Simulation summary

## BaCuSbSe3 (space group #2), Cd_Sb, 1 in 6
PET-OMAD-S (machine-learned potential) results
ΔE_sub: -0.55 eV

## Hg3Zn5S6Se2 (space group P3m1), Ga substituting for Hg (site 3 of 3), 1 in 9
r2SCAN meta-GGA results
ΔE_sub: -0.36 eV

## Cu3NbSe3Te (space group R3m), S substituting for Te, 1 in 4
rVV10 results
remark: doubtful: it includes the strain energy of another functional's geometry
ΔE_sub: -0.90 eV

## ScSbSe3, Ge_Sb in a sheet, 1 in 4
SOGGA results
ΔE_sub: 0.22 eV

## In6NP4As (space group #156), Sn_In (site 2 of 6), 1 in 18
r2SCAN+D3(BJ)-ATM results
remark: doubtful
ΔE_sub: 0.91 eV

## wurtz-stannite MgCu2SiS4, Lu_Mg, 1 in 4
SOGGA11 results
ΔE_sub: 0.07 eV

## Lu2Si2O7 (space group C2/m), Ir substituting for Lu, 1 in 6
SevenNet-l3i5 (machine-learned potential) results
ΔE_sub: 10.04 eV

## Au3CuIn2 (space group #99), Ga_In (next to 6 Au and 4 Cu), 1 in 8
HSE06 hybrid DFT results
ΔE_sub: 0.07 eV

## WCoPt2 (space group #139), Zr_W, 1 in 9
r2SCAN meta-GGA results
ΔE_sub: -2.93 eV

## HfZrSn (space group #157), Nb_Hf, 1 in 9
HSE06 hybrid DFT results
ΔE_sub: 0.35 eV

## La2W3O12 (space group C2/c), Ru substituting for W (4-fold site), 1 in 6
BLYP results
remark: doubtful: it includes the strain energy of another functional's geometry
ΔE_sub: 6.43 eV

## Y2H2ClI3 (space group P3m1), Br substituting for Cl, 1 in 4
r2SCAN+D3(BJ)-ATM results
ΔE_sub: 0.36 eV

## Bi2Ge3O9 (space group #176), Re_Bi, 1 in 4
r2SCAN meta-GGA results
ΔE_sub: 3.78 eV

## Pd3Tl2Se2 (space group #166), P_Se, 1 in 8
MS-B86bl results
remark: doubtful: it includes the strain energy of another functional's geometry
ΔE_sub: 0.40 eV

## gamma-CuTi-type TiAg, Ta_Ti, 1 in 16
r2SCAN meta-GGA results
ΔE_sub: 0.53 eV

## CdHg2STe2 (space group Imm2), Au substituting for Hg (next to 4 Te), 1 in 10
HSE06 hybrid DFT results
remark: doubtful: it includes the strain energy of another functional's geometry
ΔE_sub: 1.02 eV

## RbIO3 (space group Pmn21), F substituting for O (2-fold site), 1 in 24
HSE06 hybrid DFT results
ΔE_sub: -0.67 eV

## Ru3PtAl4 (space group #47), Zn_Al (next to 6 Al and 8 Ru), 1 in 16
r2SCAN meta-GGA results
ΔE_sub: 1.79 eV

## B4PAs2Sb (space group #25), S_P, 1 in 8
r2SCAN+D3(BJ) results
ΔE_sub: 1.99 eV

## RhCu3Al6 (space group P3m1), Ga substituting for Al (site 1 of 6), 1 in 18
MACE-MPA-0 (machine-learned potential) results
ΔE_sub: 0.22 eV

## BaAu (space group #62), Zn_Au, 1 in 16
SevenNet-l3i5 (machine-learned potential) results
ΔE_sub: 1.04 eV

## hexagonal yttrium indate (space group #185), W_Y (site 2 of 2), 1 in 6
DFT (PBEsol) results
ΔE_sub: 7.28 eV

## chalcopyrite MgSiAs2 (space group I-42d), Y substituting for Mg, 1 in 16
AM05 results
remark: doubtful: it includes the strain energy of another functional's geometry
ΔE_sub: 0.37 eV

## V4MnAl (space group #123), Ti_V (next to 4 Al, 1 Mn and 9 V), 1 in 16
r2SCAN meta-GGA results
ΔE_sub: -0.21 eV